Formula & System & Theory & Remark & Result \\
\hline
bare a-HfO$_{2}$ & top Hf atom (originally bonded to 5 O) carrying 3 OCH3 (the surface has 3 H on its O atoms), surface unit cell of 1.19 nm² & r2SCAN+rVV10 & one patch of a glass that a learned potential made & Hf Bader charge 2.70 e; total Bader charge of the ligands -2.06 e; outward atomic displacement of Hf 0.28 Å; shortest Hf-surface bond distance, d$_{min}$ 1.96 Å; number of surface bonds retained by the Hf atom 4 \\
HfF$_{4}$(100) plus one HfF$_{4}$ unit & added Hf atom (originally bonded to 6 F) carrying 1 Br (the surface has 1 F fewer), surface unit cell of 1.52 nm² & r2SCAN+rVV10 & - & Hf Bader charge 2.77 e; outward atomic displacement of Hf 0.00 Å; shortest Hf-surface bond distance, d$_{min}$ 2.07 Å; number of surface bonds retained by the Hf atom 4 \\
fluorinated monoclinic HfO2(-111), with 18.3 F per nm² & top Hf atom (originally bonded to already come out onto the surface, 6.3 Å from its site, and has 6 F) carrying 4 Cl (the surface has 4 F fewer), in a rebuilt form of the surface, 1.31 nm² cell & r2SCAN+rVV10 & a state may be metastable; includes a rearrangement of the surface; the surface has many rebuilt forms, and lower ones may exist; the surface is metastable, as it has a lower form & Hf Bader charge 2.56 e; total Bader charge of the ligands -2.42 e; outward atomic displacement of Hf -0.23 Å; shortest Hf-surface bond distance, d$_{min}$ 2.14 Å; number of surface bonds retained by the Hf atom 2 \\